Compound  Functional  Remark  Electron barrier [eV]  Hole barrier [eV]
cubic ScPd3(110) contact on hexagonal InN(11-20)  r2SCAN+rVV10 with HSE06 band edges  this method failed a lab check: a barrier's change between two metals on one substrate  -0.738  1.42
α-Tl(10-10) contact on low-pressure Mg3BN3(10-10)  r2SCAN+rVV10 with HSE06 band edges  this method failed a lab check: a barrier's change between two metals on one substrate  0.792  1.79